We ran DFT-LDA on a bilayer of α-In2Se3-type In2S3 (fourfold side up) on α-In2Se3-type In2S3 (fourfold side down) in AbBcA AcBbA stacking (P$_{⊥}$ = 1 GPa, sites bottom → top, anions uppercase) (remark: not checked against measurements; a layer's own planes slip at some shifts, so it may keep its form only by symmetry) and found that its energy (enthalpy) relative to AbBcA BaCcB stacking is 152.42 meV per unit cell and its distance from the top atomic plane of the lower layer to the bottom atomic plane of the upper layer is 3.435 angstrom.